| compound | space group | system | theory | remark | result |
|---|---|---|---|---|---|
| substitutional Rh on the Al site at the Σ3 (112)[1-10] symmetric tilt grain boundary of CsCl-type RhAl | - | substituting for Al 1.3 Å from the boundary plane, one antisite atom per 0.87 nm² | DFT-r2SCAN | not checked against measurements | impurity segregation energy with respect to a substitutional lattice site in bulk RhAl (negative if bound) -0.99 eV |
| reduced-density amorphous InGaZnO4 (ρ = 5.53 g cm⁻³) | - | In atom (bonded to 4 O and 1 H; to 4 O without the defect; 2.30 Å from the defect) at interstitial H (charge -1; as H on metal; nearest metals Zn at 1.6 Å, Zn at 1.7 Å, In at 2.3 Å, Ga at 3.3 Å and Zn at 3.5 Å) | DFT-r2SCAN | such values missed their lab check, which had only other elements; a learned potential made the glass; usually not the lowest form at this charge | quadrupole coupling constant C_Q of ¹¹⁵In 194 MHz; asymmetry η_Q of the quadrupole coupling tensor 0.80 |
| transition state for diffusion of F into the Si-terminated tetragonal MoSi2(112) surface | - | 1.2 F atoms/nm², between its most stable site on the surface and that up to 2.15 Å deep | rev-vdW-DF2 | the saddle leads to a state with a displaced host atom | perpendicular height of fluorine measured from the outermost atoms of the clean surface -1.41 Å; F–Si nearest-neighbour distance 1.83 Å; F–Mo nearest-neighbour distance 2.23 Å; QTAIM charge of F -0.89 e |
| N on O's site in amorphous Ga-Zn oxide (Ga:Zn = 5:1) | - | at an O site originally bonded to Ga at 1.83 Å, Ga at 1.86 Å, Ga at 1.93 Å, Fermi level at the conduction band minimum, against ½N2 and ½O2 | HISS | a learned potential made the glass; not checked against measurements, and a related check on crystals missed; one site in one model; includes a lasting rearrangement of the glass | formation energy in charge state -1 2.79 eV |
| Σ17[1-10](334) symmetric tilt GB in BCC W | - | - | DFT-PBEsol | the same calculation in r2SCAN missed its lab check | grain boundary energy 2.512 J/m2 |
| In-Ga-Zn oxide (amorphous, 1:2:1 metal atomic ratio) | - | Ga atom (bonded to 4 O; 3.46 Å from the defect) at interstitial H (charge -1; as H on metal; nearest metals Zn at 1.7 Å, Ga at 1.9 Å, Zn at 2.6 Å, Ga at 2.9 Å and In at 3.0 Å) | HSE06 on r2SCAN geometries | such values missed their lab check; a learned potential made the glass; usually not the lowest form at this charge; includes a lasting rearrangement of the glass; the sign means little, as η is near 1 | ⁷¹Ga quadrupole coupling constant (C_Q) -14.7 MHz |
| Si | - | As_Si–V_Si center, net spin 0 μB at charge +1 and 1 μB at charge 0 | DFT-HSE06 | such energies were too low in their lab check | vertical transition energy for radiative electron capture, initial charge state +1 0.79 eV; E_opt (vertical), electron photoionization to the conduction band from charge 0 1.08 eV; E_em for hole capture at q = 0 (vertical, if radiative) 0.06 eV; vertical photoionization energy for hole emission from charge state +1 0.35 eV |
| alpha-quartz SiO2 | P3221 | point defect Au_Si, net spin 1 μB at charge 0 and 0 μB at charge -1 | DFT-r2SCAN | such values missed their lab check | emission FWHM at 0 K for electron capture in charge state 0 0.57 eV; luminescence band width at 0 K for capture of a hole by the defect with charge -1 0.52 eV |